compound	symmetry	system	method	remark	result
GdCuO2	-	(11-20) film, about 7 Å thick (on the ordered crystal's own axes), with La for the outermost Gd	DFT (PBEsol)	-	mean distance to the nearest neighbour 1.894 Å; height between the outermost atoms 5.349 Å; distance from a replaced site to the nearest atom of the rest of the film 2.243 Å
(1 0 0)-oriented ordered AlP0.5As0.5 surface	Pca2_1, no. 29	13.6 Å film	sX-LDA	-	ionization potential 5.92 eV
GaIn2Sc2N5	Immm, no. 71	Cd-for-Sc substitution, 1 in 6	DFT (PBEsol)	doubtful: the moment doesn't fit the electron count, so bands are partly filled on this k-mesh	calculated widest gap near the Fermi level 0.832 eV; calculated gap between filled and empty levels 0.000 eV
Al2BeSiN4	I-42m, no. 121	Zn-for-Al substitution, 1 in 16	DFT (r2SCAN)	-	calculated widest gap near the Fermi level 3.625 eV; calculated gap between filled and empty levels 0.000 eV
UBi2O6	P-3m1	(11-20) surface, 7.7 Å film	HISS	-	calculated band gap 3.66 eV
InGeTe3	R-3, no. 148	ultrathin sheet, 2 layers	HSE06+D3	-	cleavage energy 0.22 J/m²
Pd13B2	P-1	Pt substituting for Pd (site 6 of 7), 1 in 26	r2SCAN-L	doubtful: it includes the strain energy of another functional's geometry	substitution energy -0.01 eV
Zn2Au4LaMg	R-3m, no. 166	neutral missing Mg atom, 32-atom cell	SOGGA11	-	density of states within about 0.4 eV of the Fermi level 0.433 states/eV per atom